{"formula": "Al1 Ga4 In3 P8", "sg": "Pm, no. 6", "case": "neutral V_In (site 1 of 3), 32-atom cell, from the pure elements", "xc": "r²SCAN", "defect formation enthalpy ΔH_f [eV]": 4.4}
{"formula": "AlB2-type TaB2", "sg": "P6/mmm", "case": "neutral H interstitial, 24-atom cell, Ta-rich", "xc": "r²SCAN+rVV10", "remark": "doubtful: it includes the strain energy of another functional's geometry", "defect formation enthalpy ΔH_f [eV]": 2.7}